Calculated properties

copper (111) (clean starting surface, added bromine coverage 4.6 nm⁻²), recoil ejection of CuBr from the surface, kick along the outward normal to the group CuBr as a whole with ligands that it shared with its neighbours, which has 9 Cu-Cu and 2 Br-Cu bonds to the surface and whose Cu lies 2.02 Å below the highest atom, 0.66 nm² cell at 0 K by r²SCAN => average Cu-Cu bond length to the surface before the kick 2.52 Å, mean length of its Br-Cu bonds to the surface before the kick 2.51 Å, Cu-Br bond distance internal to the group, pre-kick 2.50 Å, net Bader charge on the group before the kick -0.32 e, initial Bader charge of the Cu recoil atom 0.10 e, mean Bader charge ⟨q_Cu⟩ of its bonding partners before the recoil 0.06 e
gaseous SeO2(OH), name: hydroxodioxoselenium by binary-encounter-Bethe (BEB) theory on G0W0 levels//ωB97X-D3(BJ) (remark: this method missed its lab check) => maximum total electron-impact ionization cross section 8.26 Å²